Calculated properties

compound, space group, system, method, remark, result
amorphous Ta2O5 with 4.7 OH per nm², -, "reaction O-H* + MoOF4 → O-MoF4(OH)*, 1.27 nm² cell", optB88-vdW//r2SCAN+rVV10, "r2SCAN+rVV10 missed its lab check on barriers; a lower path may exist; a proton moves first, over the path's highest saddle; includes a surface proton's move; one patch of a glass that a learned potential made; other bonds change too; the slab has a lower form", activation barrier relative to the adsorbed state 0.35 eV
"wz-AlN:Ca,Ta with 16.7% Ca and 8.33% Ta as percentages of all cation sites", -, "stress-free, one quasi-random Al36Ca8Ta4N48 cell, single domain", DFT-HSE06, not checked against measurements, "e33 1.61 C m⁻²; e31 -0.53 C m⁻²; e15 -0.37 C m⁻²; thin-film piezoelectric stress constant e31,f (clamped) -1.26 C m⁻²"
C2H6 adsorbed on the (10-12) facet of NbSi2 with Si as the terminating layer, -, -, detailed balance with unit sticking on r2SCAN+rVV10//rev-vdW-DF2, the same calculation in rev-vdW-DF2 missed its lab check on binding energies, log10 k_des (s⁻¹) at 200 °C 11.9; log10 k_des (s⁻¹) at 300 °C 12.1; log10 k_des (s⁻¹) at 400 °C 12.2
hydroxylated α-Al2O3(0001) surface with 15.3 bridging OH groups per nm², -, "Cl atom (bonded to Si; accepting an H bond from O; one of 2 alike) of intact adsorbed SiCl2, coverage 0.73 per nm²", r2SCAN ΔSCF on r2SCAN+rVV10 geometries, not checked against measurements, "Cl 2p3/2 core-electron binding energy shift (ΔCEBE) relative to Cl bound to Si in an isolated SiCl2 molecule -2.94 eV; Cl 2p3/2 BE shift, initial-state part (reference: Cl bonded to Si in gas-phase SiCl2) -1.89 eV; core-hole screening part of the Cl 2p3/2 CLS relative to Cl bonded to Si in an isolated SiCl2 molecule -1.05 eV"
beta-Si3N4, P63/m, "complex of a P substitutional on Si and a vacant N site, charge -3, spin 1/2, on the N site with 3 Si at a mean 1.74 Å, about Cs symmetry, nucleus: P with 2 Si at 2.16 Å, part of the defect and with the most spin", r2SCAN on HSE06 geometries, its atoms moved far from the named sites, ∫(ρ↑ − ρ↓) dV over the atom's Voronoi cell 0.534 electrons
α-cristobalite SiO2(101) surface with 4.9 single silanol groups per nm², -, "surface O atom (bonded to Si, and to Zr of the adsorbate; 0.2 Å below the adsorbate-free surface's top heavy atom) beside the adsorbed product of the step O-Zr(C5H5)(NMe2)2* + O3 → O-Zr(C5H5)(NMe2)(NMeCH2-OOOH)* (earlier: ZrCp(NMe2)3 binds at O-H and loses NMe2 as HNMe2), coverage 0.61 per nm²", r2SCAN+rVV10, the product may have lower forms, O–Si bond length 1.61 Å; surface–adsorbate O–Zr bond length 1.99 Å
gas-phase reaction SnF4(C2H4) → SnF4 + C2H4, -, -, CCSD(T)//PBE0-D3(BJ), not checked against measurements; a ligand is only loosely held, BDE at 298 K 28.5 kJ mol⁻¹
Hf-substituted brookite TiO2 (4 Hf replacing Ti per 8 formula units), -, "one quasi-random cell, stress-free", HSE06 on r2SCAN+rVV10 geometries, the same calculation in r2SCAN+rVV10 missed its lab check; these methods wrongly put other TiO2 phases below rutile; the brookite cell's phonons weren't tested, E − E_rutile -43.4 meV per formula unit
an O vacancy holding one H in amorphous In-Ga-Zn oxide (In:Ga:Zn = 1:1:4), -, mean over sites, HISS, a learned potential made the glass; not checked against measurements, "reaction energy per H for filling the vacancy from H2 gas (negative = favorable), charge state 0 when empty and +1 when filled, Fermi level at the CBM -0.16 eV; reaction energy per H for filling the vacancy from H2 gas (negative = favorable), charge state +2 when empty and +1 when filled, Fermi level at the CBM -1.23 eV"
β-Ga2O3(010) slab with a fluorinated surface holding 11.6 F per nm², -, "ligand transfer F* + GeCl4 → Cl* + GeFCl3, which hands Cl to a top Ga atom (originally bonded to 3 F and 2 O), 1.37 nm² cell", transition-state theory on r2SCAN+rVV10, "this method missed its lab check on barriers; the products lie above the transition state; the surface is metastable, as it has a lower form", "log10 of the rate of passing over the activation barrier in s⁻¹ per available site, gas reactant at 1 Torr, 150 °C 3.6; log10 of the rate of passing over the activation barrier in s⁻¹ per available site, gas reactant at 1 Torr, 250 °C 3.0; log10 of the rate of passing over the activation barrier in s⁻¹ per available site, gas reactant at 1 Torr, 350 °C 2.6; log10 k_ads→TS (s⁻¹) at 150 °C, adsorbed state as reactant 6.1; log10 k_ads→TS (s⁻¹) at 250 °C, adsorbed state as reactant 7.3; log10 k_ads→TS (s⁻¹) at 350 °C, adsorbed state as reactant 8.2"
In-Ga-O in the amorphous phase (In:Ga at. ratio 1:1), -, "O atom (bonded to 3 In and 1 Ga at 1.93 to 2.43 Å), defect-free, quenched sample 2", LAK on r2SCAN geometries, such values missed their lab check; a learned potential made the glass, ¹⁷O QCC (C_Q) -4.01 MHz
In-Zn-O in the amorphous phase (In:Zn at. ratio 5:1), -, "In atom (bonded to 6 O; 3.01 Å from the defect) at an O vacancy holding two H (charge +2; as one H on metal and a hydroxyl; the missing O was bonded to 4 In and 1 Zn; nearest metals Zn at 2.0 Å, In at 2.3 Å, In at 2.6 Å, In at 2.7 Å and In at 2.8 Å)", DFT-r2SCAN, "not checked against measurements; a learned potential made the glass; without the cell's charged background, about 0.2 eV higher per unit of positive charge; with the core hole its sign may differ", In 1s XPS binding energy shift (initial-state approximation) referenced to the mean of all In sites in the defect-free film 0.33 eV; initial-state In 1s core-level binding energy shift relative to the same atom in the defect-free structure 0.20 eV
an isolated pair of neutral Cl and Fe atoms, -, "lowest electronic state found, spin-unrestricted", scalar-relativistic MP2, "less sure, as one determinant describes the pair poorly; unlike r2SCAN's", N↑ − N↓ at 1.8 Å separation 5
intermediate in the aqueous oxidation of the Si-Si bond of SiH2(SiH3)-SiH3 (a cluster model of silicon) by H2O2 with NH3, -, "3 further explicit waters, etchant at 1 mol/L, its parts already together, multistep oxidation; at this point: adduct", ωB97M-V/SMD//B3LYP-D4, -, Si–Si(leaving group) Wiberg bond index 0.98; net atomic charge of the silicon centre from intrinsic atomic orbitals 0.36 e; charge of the departing Si atom in the intrinsic atomic orbital basis 0.35 e; Wiberg bond order of the new Si–O bond 0.29
"Zn-substituted GaN (P63mc, Ga-site dopant fraction 6.25%, dopant concentration 2.7×10²¹ cm⁻³)", -, "periodic array of neutral dopants, at the undoped r2SCAN lattice, no spin-orbit coupling", DFT-r2SCAN, the same calculation in HSE06 missed its lab check, rigid-band blue shift of the absorption edge of the undoped host at the same hole density 0.492 eV; rigid-band m*_opt of the dopant-free host at matched hole concentration 1.44 m_e; unscreened free-carrier plasma energy from rigid emptying of the undoped host's valence bands to the same hole concentration 1.62 eV
gaseous NiF2, -, name: nickel difluoride, binary-encounter-Bethe (BEB) theory on Hartree-Fock orbitals with an ωB97M-V threshold, not checked against measurements; Hartree-Fock's electronic state may differ from DFT's, total EI cross section (15 eV) 0.0374 Å²; total EI cross section (20 eV) 0.585 Å²; total EI cross section (30 eV) 1.95 Å²; total EI cross section (50 eV) 3.50 Å²; total EI cross section (70 eV) 4.22 Å²; total EI cross section (100 eV) 4.63 Å²
amorphous 5:1:6 indium-gallium-zinc oxide, -, "O atom (bonded to 3 In and 1 Zn; 3.45 Å from the defect) at an O vacancy (charge 0; the missing O was bonded to 1 In, 1 Ga and 2 Zn; nearest metals Ga at 1.5 Å, In at 2.0 Å, Zn at 2.1 Å, Zn at 2.8 Å and Zn at 2.9 Å)", HSE06 on r2SCAN geometries, such values missed their lab check; a learned potential made the glass, ¹⁷O QCC (C_Q) 2.56 MHz
fourth intermediate in the aqueous cleavage of the Ge-Si bond of Ge(SiH3)F2-SiH3 (a cluster model of SiGe) by HF2⁻, -, "3 further explicit waters, etchant at 1 mol/L, associative path; at this point: with the bond broken and a new group on the center", B3LYP-D4/C-PCM, -, internuclear distance of the scissile Ge–Si bond to the leaving group 5.671 Å
Si-alloyed polar Pca2₁ HfO2 with Si on 6.25% of cation sites, -, "(001) film at 0% biaxial strain, one quasi-random Hf30Si2O64 cell, single domain, axis 1 the long one and 3 along the polarization as counted from fluorite", r2SCAN+rVV10, -, frozen-ion piezoelectric stress coefficient e33 0.52 C m⁻²; relaxed-ion minus clamped-ion piezoelectric constant e33 -2.44 C m⁻²; clamped-ion elastic modulus C33 468 GPa
a-InGaZnO4 (cooling rate 3 K/ps), -, "Ga atom (bonded to 4 O; 2.80 Å from the defect) at an O vacancy (charge 0; the missing O was bonded to 3 Ga; nearest metals Ga at 1.7 Å, Ga at 1.9 Å, Ga at 2.4 Å, Ga at 2.8 Å and Zn at 3.3 Å)", HSE06 on r2SCAN geometries, such values missed their lab check; a learned potential made the glass, ⁷¹Ga quadrupole coupling constant (C_Q) 15.6 MHz
hcp Ru(0001) / Al-terminated θ-CuAl2(110) junction, -, "listed from the bottom up, matched at 3:1 surface cells, strained by up to 2.3%, close-packed rows parallel", r2SCAN + Landauer transport, this method missed its lab check on sharp joins of pure metals; an idealized interface, "area-specific resistance 1.81 fΩ m²; electron reflection coefficient R (mean), bottom Ru side incidence 77.4 %; mean electron reflection probability for incidence from the upper CuAl2 58.3 %; Landauer conductance divided by cross-sectional area 0.3758 ×10¹⁵ S/m²"
Ga-Zn-O in the amorphous phase (Ga:Zn at. ratio 5:1), -, "Zn atom (bonded to 3 O; to 4 O without the defect; 3.18 Å from the defect) at interstitial H (charge -1; as a hydroxyl; nearest metals Ga at 2.5 Å, Ga at 2.6 Å, Ga at 2.6 Å, Ga at 2.7 Å and Ga at 2.8 Å)", DFT-r2SCAN, "not checked against measurements; a learned potential made the glass; metals trap two of the electrons, and in HSE06 such forms are almost never as stable as charge +1; without the cell's charged background, about 0.2 eV higher per unit of positive charge; with the core hole its sign may differ", Zn 1s XPS binding energy shift (initial-state approximation) referenced to the mean of all Zn sites in the defect-free film 0.55 eV; initial-state Zn 1s core-level binding energy shift relative to the same atom in the defect-free structure 0.61 eV
gas-phase dissociation GaMe2(nPr) → GaMe2 + nPr, -, -, ωB97M-V//ωB97X-D3(BJ), not checked against measurements, BDE at 0 K 3.05 eV
reaction 3 Rh(Me-amd)(CO)2(g) + 8 SiH3Cl(g) → Rh3Si4(s) + 3 CH3NCCH2(g) + 4 SiCl2(g) + 3 HCN(g) + 6 CO(g) + 33/2 H2(g), -, "Me-amd: N,N'-dimethylacetamidinate", optB88-vdW//rev-vdW-DF2, "this method missed its lab check, putting depositions too far uphill", "electronic contribution to the reaction energy 13.87 eV; ΔG_rxn (200 °C, each gas at 1 bar) -1.85 eV; ΔG_rxn (300 °C, each gas at 1 bar) -4.64 eV; ΔG_rxn (400 °C, each gas at 1 bar) -7.45 eV"